DFT results

Task: estimate the r2SCAN+rVV10 result for the etch step (*O)2SiF(OH) + HF(g) + H2O(g) → (*O)2SiF2 + H2O(g) + H2O(g) (HF replacing OH, with H2O as the proton's relay) on amorphous SiO2 with 4.1 OH per nm² (at a site where one Si atom starts bonded to F at 1.59, O at 1.59, O at 1.61, O at 1.63 Å, 1.45 nm² cell) (remark: not checked against measurements; one patch of a glass that a learned potential made; one site of one small amorphous model; the reference surface relaxed to a lower form; the surface is metastable, as it has a lower form).
Answer: total co-adsorption energy of the two molecules in the initial state, negative for binding -1.43 eV and ΔE (separated reactants → separated products) -0.29 eV